Simulation summary

HSE06 hybrid DFT gives SrGa$_3$(BO$_3$)$_4$ [R32] a computed smallest direct band-gap energy E$_g$,dir of 0.31 eV.
HSE06 hybrid DFT gives YTiO$_3$ [Cc] a computed smallest direct band-gap energy E$_g$,dir of 1.73 eV. In the lab, YTiO3 (perovskite, Pnma) shows a band gap of 1.0 eV (Mott insulator).
HSE06 hybrid DFT predicts that difluorochloronium tetrafluoroborate [P2$_1$/c] has a computed smallest direct band-gap energy E$_g$,dir of 5.67 eV and a computed E$_g$ (with SOC) of 5.66 eV.
HSE06 hybrid DFT predicts that C4H14N2O10Te2V2 [P-1] has a computed smallest direct band-gap energy E$_g$,dir of 4.24 eV and a computed E$_g$ (with SOC) of 4.17 eV.
HSE06 hybrid DFT predicts that Cs4OAt2 [I4/mmm] has a computed smallest direct band-gap energy E$_g$,dir of 1.74 eV, a computed E$_g$ (with SOC) of 1.71 eV and a computed direct gap E$_g$,dir with spin-orbit coupling included of 1.71 eV.
HSE06 hybrid DFT predicts that Cs$_3$LaBi$_2$O$_6$ [P$\bar{3}$m1] has a computed smallest direct band-gap energy E$_g$,dir of 4.07 eV, a computed E$_g$ (with SOC) of 3.86 eV and a computed direct gap E$_g$,dir with spin-orbit coupling included of 3.86 eV.
HSE06 hybrid DFT predicts that C10H28Co2N2O18 [P-1] has a computed smallest direct band-gap energy E$_g$,dir of 4.95 eV.
HSE06 hybrid DFT gives Rb$_2$NaScI$_6$ [Fm$\bar{3}$m] a computed smallest direct band-gap energy E$_g$,dir of 3.35 eV, a computed E$_g$ (with SOC) of 3.13 eV and a computed direct gap E$_g$,dir with spin-orbit coupling included of 3.13 eV.